Computed values

| Crystal | System | Method | Remark | ΔI_IR gained per cell (equal-height single line) [km/mol] |
|---|---|---|---|---|
| amorphous Si3N4 surface carrying 4.3 × 10¹⁴ NH2/cm² and 4.3 × 10¹⁴ NH/cm² | gain peak (mostly the bend of NH bonded to two Si) in the infrared difference spectrum (after less before, reacting groups only, field normal to the surface, 20 cm-1 line width) of the step N-H* + Hf(NMe2)4 → N-Hf(NMe2)3* + HNMe2, in-plane cell area of 1.2 nm² | r²SCAN+rVV10 | not checked against measurements; one small patch, and a learned potential made the glass; the product may have lower forms | 18 |